According to hybrid DFT (HSE06), Fe on Ga's site in wurtzite GaN in P63mc (charge 0, spin 5/2, about C3v symmetry, nucleus: Ga with 4 N at 1.95 Å, 3.18 Å from the atom with the most spin, mean of 3 alike) (remark: the isotropic part lacks core polarization) has a ⁶⁹Ga isotropic hyperfine coupling of 4.33 MHz and a Ga-69 dipolar hyperfine constant A_dip (A∥ = A_iso + 2A_dip) of 1.01 MHz.